| Crystal | Space group | System | Theory | Remark | Result | observed |
|---|---|---|---|---|---|---|
| wurtzite ZnS | P63mc | - | AM05 | - | wavenumber of the lowest-lying optical phonon at the Brillouin zone centre (negative if imaginary) 70.53 cm-1 | - |
| rock-salt scandium nitride | - | at 1.5 GPa | PBEsol | - | unit cell dimension a 4.462 Å; crystal density 4.408 g/cm3; average nearest-neighbor distance ⟨d_NN⟩ 2.231 Å; distance from scandium to the closest atom in its first coordination shell 2.231 Å; distance from Sc to its farthest first-shell neighbor 2.231 Å; dilatation ΔV/V -0.687 % | ScN (Fm-3m) at ambient pressure: density 4.2 g/cm³; ScN (rocksalt, Fm-3m) at ambient pressure: a = 4.502 Å |
| BAlN2 | P3m1 | - | PBEsol | - | atomic volume 8.2 Å^3/atom | - |
| ZrNbCN | P3m1 | on the lattice of VNbCN | r2SCAN | - | basal-plane resistivity scaling figure of merit (ρ_0λ) 20.99 10⁻¹⁶ Ω m²; ρ_0λ along c 13.72 10⁻¹⁶ Ω m² | - |
| fluorite cadmium fluoride | Fm-3m | +2.25% biaxial strain in the (001) plane | GW (G0W0@PBE) | - | computed bandgap energy 5.25 eV | unstrained CdF2 (cubic fluorite, Fm-3m): band gap 8.0 eV |
| TiSi | Fm-3m | - | PBEsol | doubtful | λ 0.303 | - |
| Li2PdH2 | I4/mmm | - | r2SCAN | - | electron-phonon resistivity at 300 K 11.2 micro-ohm cm | - |
| B1 yttrium arsenide | - | - | PBE | - | density of electronic states g(E) within roughly 0.2 eV on either side of the Fermi level 0.113 states/eV per atom; isotropically averaged Drude plasma energy 2.466 eV; bulk resistivity × MFP, directional mean 58.39 10⁻¹⁶ Ω m² | - |
| Al2AsSb | P-4m2 | +2% biaxial strain in the (001) plane, other dimensions held | PBEsol+SOC | - | E_strained − E_unstrained 8.420 meV/atom; mean in-plane normal stress in the tension-positive convention 2.532 GPa | - |
| fcc silver | - | - | PBEsol | - | crystal density 10.77 g/cm3; average nearest-neighbor distance ⟨d_NN⟩ 2.866 Å; unit cell dimension a 4.053 Å; Ag-site bond length averaged over the 12 nearest neighbours 2.866 Å | density 10.5 g/cm³ (pure), a = 4.09 Å (fcc) |
| α-tungsten carbide | - | +3% biaxial strain in the (0001) plane, other dimensions held | r2SCAN | - | electron-phonon resistivity at 300 K 17.3 micro-ohm cm | unstrained WC (hexagonal, P-6m2): resistivity 20 μΩ cm (293 K) |
| TiTaNb2 | P4mm | on the lattice of TiTaMo2 | PBEsol | - | average nearest-neighbor distance ⟨d_NN⟩ 2.743 Å; avg. 1NN shell distance (Nb site) 2.860 Å | - |